Calculated properties

Within r2SCAN, Ni₄Pd [Immm] is found to have a modulus of rigidity (G) of 89 GPa and a Young's modulus (Y) of 234 GPa.
Within G0W0 with spin-orbit coupling, PbMg3Ti4O12 [R-3] is found to have a calculated bandgap energy of 4.73 eV.
Nb₄Se₈Ti [P6₃/mmc] was studied in r2SCAN+rVV10, where its maximum local magnetic moment equals 0.60 Bohr magnetons, its μ_0M_s equals 0.01 T, its abs((N_↑ − N_↓)/(N_↑ + N_↓)) at E_F equals 44 % and its energy by which FM order is favored over the best competing order equals 26 meV per magnetic atom.
Within r2SCAN+rVV10, Ag₈Li₂Mg₅Pb₅S₂₀ [I4̄] is found to have a modulus of rigidity (G) of 13 GPa and a Young's modulus (Y) of 36 GPa.
Within HSE06 with spin-orbit coupling, NiAs-type MgSe [P6₃/mmc] is found to have a ΔE_g (smallest vertical gap minus band gap, HSE06 with SOC) of 0.09 eV and an E_g(HSE06) − E_g(HSE06+SOC) of 0.15 eV.
Within r2SCAN, Ca₄O₁₂Sn₃Ti [R3̄] is found to have a volume of 13.1 Å3/atom.
NbSb3O8 [Pc] was studied in r2SCAN, where its magnetization M equals 0.00 μ_B/atom.
Li₂O₄Te [P4₁22] was studied in r2SCAN, where its ε_elec from r2SCAN equals 3.16.
Within r2SCAN+U, Cu₂₄O₃₂PdSr₇ [Cmm2] is found to have a ρ of 5.42 g/cm³ and an energy relative to competing phases of 54 meV atom⁻¹.
Within r2SCAN+rVV10, Al₄GaS₄Se₄ [F4̄3m] is found to have a magnetization M of 0.00 μ_B/atom.
Ba₃Hf₂NbO₁₂Ta [Cmme] was studied in HSE06, where its ΔH_f equals -3.24 eV per atom.
Within G0W0 with spin-orbit coupling, Al₅AsO₁₀ [P2/m] is found to have a calculated bandgap energy of 6.96 eV.
BeRe₅Zr₃ [R3̄] was studied in r2SCAN, where its B_0 equals 236 GPa.
Within r2SCAN, BiCsMg [P6₃/mmc] is found to have a modulus of rigidity (G) of 13 GPa and a Young's modulus (Y) of 31 GPa.
CoPt₂ [P6₃/mmc] was studied in r2SCAN, where its weighted surface energy γ̄ (Wulff shape) equals 1.46 J/m^2, its relative area of the most exposed facet family in the Wulff construction equals 44 %, its flatness of the equilibrium crystal habit equals 1.69, its crystal elongation from the Wulff construction equals 1, its Wadell sphericity of the Wulff polyhedron equals 0.85 and its energy of formation of a 5 nm nanocrystal equals 0.090 eV per atom.
Within RPBE, the (001) surface of Co₂Ge₂Zr [I4/mmm] is found to have a non-dissociative N₂ adsorption energy with the RPBE functional of -0.46 eV.